Computed values

PBEsol predicts that a (010) slab of Ti6MoCo5 [Cmmm, no. 65] (12.5 Å film) has a specific surface energy of 2.18 J m⁻².
PBEsol gives the neutral calcium vacancy (14-fold site) in CaPt3B [P-31m, no. 162] (30-atom cell, from the pure elements) a formation enthalpy of 1.48 eV.
HSE06 predicts that carbon at the nitrogen position (site 4 of 7) in ScGa3Al3N7 [R3m, no. 160] (3.57% C) has a calculated largest energy gap near the Fermi level of 1.861 eV and a calculated E_gap (HOMO-LUMO) of 0.000 eV.
PBEsol predicts that a (11-20) slab of FePtPdNi [R3m, no. 160] (6.7 Å film) has a net spin moment of 1.10 μ_B/atom.
AM05 gives Sc3Ga [Pm-3m, no. 221] an electronic density of states near the Fermi level (within about 0.4 eV) of 1.349 states/eV per atom.
HSE06 gives lead at the zinc position in zinc aluminate spinel (1 in 4) a ΔE_sub of 4.37 eV.
PBEsol+DMFT predicts that a (010) slab of Pd2NiTe2 [Ibam, no. 72] (11.3 Å film) has a largest paramagnetic-state d-shell local moment at long times of 0.084 Bohr magnetons, a largest instantaneous d-shell moment m_inst of 0.992 Bohr magnetons and a quasiparticle mass renormalization of 1.203.
r2SCAN+SOC gives the (110) surface of LaSc2Al3 [P4/mmm] (9.8 Å film) an E_vac − EF of 3.08 eV.
r2SCAN+D3(BJ) predicts that a neutral Pt-on-Nb antisite (site 2 of 5) in Nb14VPt [P4/mmm] (32-atom cell, from the pure elements) has a formation enthalpy of -1.63 eV.
LDA gives a sheet of CrAlSe3 [P21/m, no. 11] (1 layer) (remark: doubtful: it includes the strain energy of another functional's geometry) a ΔHf of -0.54 eV/atom.
r2SCAN+SOC predicts that arsenic at the antimony position in Nb5Ge2Sb [Fmmm, no. 69] (1 in 4) has an electronic density of states near the Fermi level (within about 0.4 eV) of 0.527 states/eV per atom.
BEEF-vdW predicts that TiMo3STe7 [Pm, no. 6] has an electronic density of states near the Fermi level (within about 0.4 eV) of 0.510 states/eV per atom.
LDA gives phosphorus at the selenium position (next to 1 Ca, 4 Mg and 1 Mn) in CaMg2MnSe4 [Fmmm, no. 69] (1 in 16) a net μ_spin per cell of 0.993 Bohr magnetons and a largest atomic spin magnetic moment of 4.300 Bohr magnetons.
PET-OMAD-S (machine-learned potential) gives a (110) slab of La8Ag2Al [C2/m, no. 12] (4.9 Å film) a specific surface energy of 0.68 J m⁻².
LDA gives tin at the gallium position in Sc3RuGa2Al3 [P31m, no. 157] (1 in 6) an electronic density of states near the Fermi level (within about 0.4 eV) of 0.522 states/eV per atom.
PBEsol gives a (110) slab of rock-salt neptunium monotelluride (6.5 Å film) (remark: doubtful) a near-EF spin polarization of 88.26 %.